{"compound": "rhombohedral CdSe4TeZn4", "space_group": "R3m", "system": "at 1.5 GPa", "method": "r²SCANh+SOC", "calculated band gap [eV]": 0.51}
{"compound": "Cu2Ge3S2Se3", "space_group": "R3m", "system": "at 0.5 GPa", "method": "DFT (PBEsol)", "lattice constant a [Å]": 3.702, "lattice constant c [Å]": 45.18, "density [g/cm³]": 6.001, "mean distance to the nearest neighbour [Å]": 2.581, "mean distance from the Cu site to its 6 nearest neighbours [Å]": 2.545}
{"compound": "Ta2WNb2C5", "space_group": "P3m1", "method": "PET-OMat-S (machine-learned potential)", "volume [Å³ per atom]": 11.4}
{"compound": "cubic NiRhScZn", "space_group": "F-43m", "method": "PBEsol+DMFT", "calculated band gap [eV]": 0.00}
{"compound": "cubic AlCo2Mn", "space_group": "Fm-3m", "system": "-0.8% biaxial strain in the (001) plane", "method": "PBEsol+DMFT", "calculated band gap [eV]": 0.00}
{"compound": "Mg4ZnO5", "space_group": "R-3m", "method": "PET-MAD-S 1.6 (machine-learned potential)", "volume [Å³ per atom]": 9.4}
{"compound": "CuPt-type AgPt", "method": "EAM (force field)", "lowest optical phonon at the zone centre (negative if imaginary) [cm⁻¹]": 76.22}
{"compound": "hexagonal B2GeNb4Sn", "space_group": "P-6m2", "method": "PET-MAD-S 1.6 (machine-learned potential)", "elastic constant C44 [GPa]": 161.3, "Poisson's ratio (Hill average)": 0.219, "longitudinal speed of sound in a polycrystal [km/s]": 6.267, "transverse speed of sound in a polycrystal [km/s]": 3.760, "elastic Debye temperature [K]": 495.2}